DFT results

Formula & Space group & Method & Reflectivity for light of wavelength 450 nm [%] & Reflectivity for light of wavelength 550 nm [%] & Reflectivity for light of wavelength 633 nm [%] & Reflectivity for light of wavelength 650 nm [%] \\
\hline
orthorhombic BaCaAu$_{3}$ & Cmcm, orthorhombic & DFT (r2SCAN) & 41 & 46 & 49 & 50 \\
tetragonal ZrCu$_{4}$Zn$_{5}$ & P4/mmm, tetragonal & DFT (r2SCAN) & 44 & 54 & 76 & 79 \\
monoclinic Mg$_{2}$Ag$_{3}$Ga & P2/m, monoclinic & DFT (r2SCAN) & 75 & 71 & 70 & 70 \\
tetragonal Ba$_{2}$Pt$_{3}$CuSi$_{4}$ & P$\bar{4}$m2, tetragonal & DFT (r2SCAN) & 44 & 55 & 62 & 62 \\
hexagonal BaCaGa$_{2}$Si$_{2}$ & P6$_{3}$/mmc, hexagonal & DFT (r2SCAN) & 43 & 40 & 37 & 36 \\
orthorhombic SrPd$_{2}$Ge & Pmmn, orthorhombic & DFT (r2SCAN) & 44 & 58 & 59 & 60 \\
Sc2Ta3C4 & C2/m & DFT (r2SCAN) & 38 & 44 & 48 & 49 \\
monoclinic La$_{2}$HfZrP$_{4}$ & P2/m, monoclinic & DFT (r2SCAN) & 37 & 36 & 31 & 30 \\
cubic Sc$_{3}$CBi & Pm$\bar{3}$m, cubic & DFT (r2SCAN) & 31 & 36 & 38 & 39 \\
monoclinic BaPt$_{2}$GeBi & P2$_{1}$/m, monoclinic & DFT (r2SCAN) & 40 & 53 & 52 & 52 \\
cubic MgPt$_{6}$Cu & Fm$\bar{3}$m, cubic & DFT (r2SCAN) & 65 & 70 & 74 & 74 \\
rhombohedral Sc$_{4}$CuZnAl$_{2}$ & R$\bar{3}$m, rhombohedral & DFT (r2SCAN) & 46 & 52 & 55 & 56 \\
tetragonal La$_{2}$Ir$_{4}$AgGe$_{3}$ & P$\bar{4}$m2, tetragonal & DFT (r2SCAN) & 51 & 48 & 54 & 55 \\
hexagonal Sc$_{2}$HfAl$_{6}$ & P6/mmm, hexagonal & DFT (r2SCAN) & 52 & 48 & 49 & 50 \\
tetragonal Mg$_{2}$Au$_{3}$ & I4/mmm, tetragonal & DFT (r2SCAN) & 70 & 79 & 81 & 81 \\
LaAuAl & P-6m2 & DFT (r2SCAN) & 47 & 49 & 49 & 51 \\
RuSi & C2/m & DFT (r2SCAN) & 49 & 44 & 41 & 42 \\
orthorhombic Pd$_{3}$Au$_{4}$In & Immm, orthorhombic & DFT (r2SCAN) & 55 & 58 & 59 & 60 \\
Ca5PdGa2 & I4/mcm & DFT (r2SCAN) & 58 & 60 & 62 & 61 \\
tetragonal Ti$_{3}$Fe$_{2}$Ag & P4/mmm, tetragonal & DFT (r2SCAN) & 50 & 49 & 56 & 58 \\
Sc2HfCuAu2Zn3 & Amm2 & DFT (r2SCAN) & 54 & 57 & 61 & 60 \\
orthorhombic MgAl & Pmma, orthorhombic & DFT (r2SCAN) & 87 & 86 & 86 & 85 \\
hexagonal BaRh$_{6}$Sb$_{4}$ & P$\bar{6}$m2, hexagonal & DFT (r2SCAN) & 45 & 55 & 53 & 52 \\
Ni3PdGa3Al & R3 & DFT (r2SCAN) & 50 & 54 & 52 & 52 \\
tetragonal ScMnPt$_{6}$ & P4/mmm, tetragonal & DFT (r2SCAN) & 62 & 58 & 55 & 54 \\
tetragonal FeCo$_{2}$InC & P4/mmm, tetragonal & DFT (r2SCAN) & 37 & 49 & 50 & 50 \\
hexagonal SmZnSn & P6$_{3}$/mmc, hexagonal & DFT (r2SCAN) & 50 & 48 & 56 & 57 \\
orthorhombic ScPtGaGe & Cmc2$_{1}$, orthorhombic & DFT (r2SCAN) & 51 & 51 & 53 & 53 \\
Cu4AgAu5 & P4/mmm & DFT (r2SCAN) & 51 & 63 & 74 & 78 \\
hexagonal TiTe (titanium monotelluride) & P6$_{3}$/mmc, hexagonal & DFT (r2SCAN) & 31 & 32 & 33 & 34 \\
CaY2Mg6 & P6/mmm & DFT (r2SCAN) & 59 & 60 & 62 & 62 \\
cubic MnRuRhSn & F$\bar{4}$3m, cubic & DFT (r2SCAN) & 50 & 47 & 47 & 47 \\